Simulation summary

| compound | system | theory | remark | barrier height from the separately adsorbed reactants [eV] |
|---|---|---|---|---|
| the reaction Ir(hfac)(CO)2* + O* → Ir(CF3C(O)CC(CF3)O)(CO)2* + OH* on Ir(111) | hfac: hexafluoroacetylacetonate | r²SCAN+rVV10//rev-vdW-DF2 | the same calculation in rev-vdW-DF2 missed its lab check | 1.66 |
| surface step CCHCHCHCCHO* + O* → CCCHCHCCHO* + OH* on the (111) face of molybdenum | - | rev-vdW-DF2 | this method missed its lab check | 1.09 |
| reaction Ru(EtCp)2* + O* → Ru(cyclo[C(CHCH3)CHCHCHCH])(EtCp)* + OH* on Ru(10-11) | - | rev-vdW-DF2 | this method missed its lab check; a lower path, on which other bonds change too, may exist; the barrier may be too low, as DFT didn't follow the whole path | 1.57 |
| reaction Rh(hfac)(CO)2* + H* → Rh(CO)2* + Hhfac* on Rh(111) | Hhfac: hexafluoroacetylacetone (enol), hfac: hexafluoroacetylacetonate | r²SCAN+rVV10//rev-vdW-DF2 | the same calculation in rev-vdW-DF2 missed its lab check; the saddle is only one stage's, and another may be higher; DFT didn't follow the whole path; the slab's lower magnetic state isn't used | 1.45 |